Simulation summary

We ran optB88-vdW//rev-vdW-DF2 on CHNH(a) → HCN(a) + H(a) on the Mo(321) facet (remark: the same calculation in rev-vdW-DF2 missed its lab check) and found that its activation barrier from the adsorbed reactant is 1.20 eV.
We ran optB88-vdW//rev-vdW-DF2 on the reaction N2H4* → NH2NH* + H* on Ru(10-15) (remark: the same calculation in rev-vdW-DF2 missed its lab check) and found that its activation barrier from the adsorbed reactant is 0.71 eV and its energy of the transition state relative to the gas-phase reactant is -1.28 eV.